Computed values

compound	symmetry	expt.	theory	remark	result
GdAu$_2$Mg	Fm$\bar{3}$m, no. 225	-	PET-OMat-S (machine-learned potential)	without LO-TO splitting	maximum zone-center phonon frequency (no LO-TO splitting) 179 cm^-1
CrCl$_2$	P2$_1$, no. 4	CrCl2 (Pnnm): density 2.93 g/cm³	rVV10	-	unit-cell parameter a 3.413 Å; unit-cell edge length b 11.49 Å; lattice parameter c 3.840 Å; ρ 2.994 g/cm3; average nearest-neighbor distance 2.385 Å; ∠(a, c) of the conventional cell 115.1 °